Computed values

crystal; symmetry; system; method; remark; result; observed
In2TaNbO8; P2; -1.5% biaxial strain in the (010) plane; r2SCAN; -; calculated E_g^dir 4.145 eV; -
TaGe2; P6222; +1.5% shear strain between [0001] and [1-100]; r2SCAN; without LO-TO splitting; highest phonon wavenumber at q = 0 (without LO–TO splitting) 250 cm⁻¹; -
cubic MgSrRh₄; F-43m; -; r²SCAN+rVV10; -; calculated band gap 0.00 eV; -
Ti2NbAl9; Fmmm; -; rev-vdW-DF2; -; "electronic DOS in a window of about ±0.4 eV centered on the Fermi energy 0.366 states/eV per atom; mixing enthalpy with respect to I4/mmm TiAl₃ and I4/mmm NbAl₃ -0.877 meV/atom"; -
tetragonal Cr₂Zn; I4/mmm; -; r2SCAN; "not the ground state; doubtful: the cell is unstable against strain in DFT"; "C11 337.2 GPa; C12 154.2 GPa; C13 131.9 GPa; C33 232.8 GPa; C44 -88.10 GPa"; -
tetragonal Mg₂SnSiN₄; I-42m; at 2 GPa; AM05; -; calculated band gap 1.44 eV; -
ZnHgS2; Pmn21; +0.75% biaxial strain in the (001) plane; PBEsol; -; calculated band gap 0.51 eV; -
rhombohedral Zr₂GaN; R-3m; -; r2SCAN; -; "density 6.881 g/cm^3; average nearest-neighbor distance 2.431 Å; a-axis lattice constant 3.262 Å; c-axis length 20.92 Å; Zr-site bond length averaged over the 3 nearest neighbours 2.273 Å"; -
Ti4N; Pm-3m; -; OFR2; -; mean atomic volume 14.2 Å3/atom; -
MgLaAgP2; P3m1; -; MVS; -; CBM effective mass 0.58 m0; -
monoclinic Ti₃ZnCu₂Ga₆; C2/m; -; PBEsol; -; "longitudinal wave speed c_L in a polycrystal 5.634 km s⁻¹; transverse elastic wave velocity in the polycrystal 3.280 km s⁻¹; Debye temperature from elastic constants 447.2 K"; -
monoclinic InGa₃P₂Sb₂; C2; -; r2SCAN; -; CBM effective mass 0.07 m0; -
trigonal TiSi₂C₃; P3m1; -; PET-OMAD-S (machine-learned potential); -; compression modulus 189 GPa; -
Ti2Si3C5; P3m1; -; PBEsol+DMFT; -; calculated band gap 0.87 eV; -
triclinic Ba₂Sr₂Ti₂Se₇S; P1; -; PBEsol; -; formation energy from the elements -1.68 eV/atom; -
orthorhombic ScNiCu; Imma; -; PET-OMat-S (machine-learned potential); -; "Hill shear modulus 48.14 GPa; Young's modulus (Voigt–Reuss–Hill average) 127.2 GPa; Poisson's ratio ν_H in the Hill approximation 0.322; longitudinal wave speed c_L in a polycrystal 5.326 km s⁻¹; transverse elastic wave velocity in the polycrystal 2.732 km s⁻¹; Debye temperature from elastic constants 374.9 K"; -
orthorhombic Cd₃SeTe₂; Pmm2; -; r2SCAN; without LO-TO splitting; highest phonon wavenumber at q = 0 (without LO–TO splitting) 183 cm⁻¹; -
tetragonal MgAg₂SnSe₄; I-42m; -; r2SCAN; -; CBM effective mass 0.10 m0; -
rhombohedral AuCrS₂; R-3m; +2% biaxial strain in the (10-10) plane, other dimensions held; r2SCAN; -; calculated band gap 1.10 eV; -
rhombohedral ordered Mg₀.₄Zn₀.₆Se; R3m; on the lattice of Mg2Zn3S5; HSE06; -; calculated band gap 3.32 eV; -
Cu2HgGeTe2SSe; Cm; +1.2% uniaxial strain along [001]; LDA; -; "electronic DOS in a window of about ±0.2 eV centered on the Fermi energy 0.102 states/eV per atom; strain energy 0.783 meV/atom; σ_uniaxial (tensile > 0) 0.851 GPa"; -
monoclinic Cu₂CdSiSTe₃; Cm; -; LDA; -; calculated band gap 0.46 eV; -
Hf2N2Te; Immm; -; MACE-MPA-0 (machine-learned potential); -; lowest zone-centre optic mode frequency (negative when imaginary) 28.59 cm⁻¹; -
tetragonal Pb₂SiO₄ (lead orthosilicate); I4/mmm; -; MACE-MPA-0 (machine-learned potential); -; formation energy from the elements -1.81 eV/atom; Pb2SiO4 (phase not stated): formation enthalpy = -1309 kJ/mol, or -1.938 eV/atom (298.16 K, crystalline)